Computed values

* tetragonal Na3Ga3SiSe8 (P4/nbm), metal: Na: r²SCAN+rVV10 reduction limit against Na 1.88 V, capacity for Na of the first step of reduction 29 mAh/g, oxidation limit against Na 2.22 V, capacity for Na of the first step of oxidation 29 mAh/g